The reaction CH3(g) + H* → CH4(g) (abstraction by a radical) at a surface Si atom on H-covered Si(110) (1.25 nm² cell) was studied in HSE06-D3(BJ)//r²SCAN+rVV10 with a CCSD(T) cluster correction (remark: not checked against measurements), where its adsorption energy before reaction (negative if bound) equals -0.10 eV, its reaction energy (from the separated reactants to the separated products) equals -1.21 eV, its reaction energy (from the separated reactants to the adsorbed products, before desorption) equals -1.32 eV and its desorption energy of the gaseous product equals 0.11 eV.
The reaction O-H* + SiH(NMe2)3 → O-Si(NMe2)3* + H2 (first ligand exchange) on α-cristobalite SiO<sub>2</sub>(101) terminated by 4.9 non-geminal single silanol groups per nm² (slab model with a 1.63 nm² lateral cell) was studied in HSE06-D3(BJ)//r²SCAN+rVV10 (remark: not checked against measurements), where its adsorption energy before reaction (negative if bound) equals -1.01 eV, its reaction energy (from the separated reactants to the separated products) equals -1.82 eV, its reaction energy (from the separated reactants to the adsorbed products, before desorption) equals -1.89 eV and its desorption energy of the gaseous product equals 0.07 eV.